Computed values

Sc2PdCu2 [P4/mbm], (101) surface, 12.3 Å film
functional: HSEsol
density of electronic states g(E) within roughly 0.2 eV on either side of the Fermi level: 0.566 states/eV per atom

Co<sub>2</sub>Sc<sub>2</sub>Si (100) surface [#71], 3.8 Å film
functional: r²SCAN
density of electronic states g(E) within roughly 0.2 eV on either side of the Fermi level: 0.802 states/eV per atom

HfZr2Zn3 [P4/mmm], (110) surface, 9.3 Å film
functional: r²SCAN
density of electronic states g(E) within roughly 0.2 eV on either side of the Fermi level: 0.773 states/eV per atom

WVS4 [Pmma], sheet, 2 layers
functional: BEEF-vdW
density of electronic states g(E) within roughly 0.2 eV on either side of the Fermi level: 0.520 states/eV per atom

Cu2In [Cmcm], (001) surface, 10.7 Å film
functional: GGA-PBEsol
density of electronic states g(E) within roughly 0.2 eV on either side of the Fermi level: 0.340 states/eV per atom

MoV<sub>5</sub> (100) surface [#65], 6.3 Å film
functional: r²SCAN
density of electronic states g(E) within roughly 0.2 eV on either side of the Fermi level: 1.471 states/eV per atom

V<sub>2</sub>NiSe<sub>4</sub> (010) surface [#12], 6.7 Å film
functional: r²SCAN
density of electronic states g(E) within roughly 0.2 eV on either side of the Fermi level: 0.842 states/eV per atom

TaNb2 [I4/mmm], (001) surface, 4.9 Å film
functional: rev-vdW-DF2
density of electronic states g(E) within roughly 0.2 eV on either side of the Fermi level: 0.959 states/eV per atom